Simulation summary

| Crystal | System | Theory | r(Ge–Ge_leaving) [Å] |
|---|---|---|---|
| intermediate in the aqueous cleavage of the Ge-Ge bond of Ge(GeH3)F2-GeH3 (a cluster model of germanium) by HF | 3 further explicit waters, etchant at 1 mol/L, direct path with no adduct; at this point: with the bond broken and a new group on the center | B3LYP-D4/C-PCM | 4.542 |